Calculated properties

H₆HfK₂ (space group P6̄2m, #189), rubidium on the potassium site, doped with 16.7% rubidium
functional: HSE06
computed maximum gap around the Fermi energy: 4.822 eV
computed energy of the lowest unoccupied state relative to the highest occupied state: 4.822 eV

Ti₂Mo₅ (space group R3̄m)
functional: rMS-RPBEl
near-Fermi-level density of states (DOS, window half-width ≈ 0.2 eV): 0.781 states/eV per atom

ScHfSb (space group P4/nmm), neutral argon at an interstitial site (Arᵢ), 24-atom cell, μi = μi(pure element)
functional: optB86b-vdW
remark: doubtful: it includes the strain energy of another functional's geometry
ΔEf: 4.91 eV

ordered AgInS₀.₅Te₀.₅Se (space group C2)
functional: HSE06
E_form: -0.51 eV per atom

ZrRhAu (space group I4mm)
functional: HISS
computed energy band gap: 0.00 eV

Rh₄Ni₃Ge (space group I4/mmm)
functional: PBEsol
average volume per atom: 12.4 Å³/atom

Pt₈In (space group I4/mmm)
functional: r²SCAN
average volume per atom: 15.7 Å³/atom

SrYCr₂O₈ (space group I4̄m2), manganese substitutional on chromium (Mn_Cr) (site 2 of 2), 1 out of 6
functional: HISS
net spin magnetization integrated over the cell: 4 Bohr magnetons
highest spin magnetic moment among all atomic sites: 1.724 Bohr magnetons